When gaseous MoCl4(PMe3)2 (name: tetrachlorobis(trimethylphosphine)molybdenum) is calculated with ωB97X-D3(BJ), the Hirshfeld spin population on each trimethylphosphine ligand is 0.05.